Simulation summary

When Fe2Pt3 (I4/mmm) is calculated with r2SCAN, the volume is 14.2 Å3/atom.
When Sc2Rh6B (Fm-3m) is calculated with r2SCAN, the volume is 14.0 Å3/atom.
We ran PBEsol on Mo3Si4 (I4/mmm) and found that its volume is 13.6 Å3/atom.
We ran r2SCAN on Lu3ScB8 (P6/mmm) and found that its volume is 10.9 Å3/atom.